DFT results

Co2AlSi2 in P-3m1, Na substituting for Si, 8.33% Na by PBEsol -> electronic DOS in a window of about ±0.4 eV centered on the Fermi energy 0.483 states/eV per atom
Ir₃PtNi₄Si₈ in Pm, neutral nickel vacancy (V_Ni) (site 4 of 4), 32-atom host supercell by r2SCAN -> electronic DOS in a window of about ±0.4 eV centered on the Fermi energy 0.231 states/eV per atom